r²SCAN+rVV10 predicts that tricarbonyl(2,3-dimethylbutadiene)ruthenium adsorbed on bare amorphous HfO2 (1.19 nm² cell) (remark: one patch of a glass that a learned potential made) has a molecular adsorption energy (negative if bound) of -1.36 eV.
r²SCAN+rVV10 predicts that the reaction O-H* + Ir(MeCp)(chd) → O-Ir(MeCp)(chd·H)* (Ir(MeCp)(chd) = (1,3-cyclohexadiene)(methylcyclopentadienyl)iridium) on methylated amorphous SiO$_{2}$ with 2.8 × 10¹⁴ Si-CH$_{3}$/cm² and 1.4 × 10¹⁴ OH/cm² (SiOCH model) (surface cell area 1.45 nm²) (remark: not checked against measurements; one patch of a glass that a learned potential made; the slab may have a lower form) has a reaction energy (from the separated reactants to the adsorbed products) of -0.57 eV.
r²SCAN+rVV10 predicts that the reaction [C5H7O2]* + Mo(cht)(CO)3 → [C5H7O2]Mo(cht)(CO)2* + CO (Mo(cht)(CO)3 = tricarbonyl(cycloheptatriene)molybdenum) at a full inhibitor layer of acetylacetone (enol) (bound by Hacac → C5H7O2* + ½ H2; 3.4 per nm²) on clean TiN(100) (surface cell area 1.78 nm²) (remark: not checked against measurements; from a constrained structure, not a true saddle; its electronic state is in doubt) has an activation barrier (from the adsorbed state) of 5.23 eV.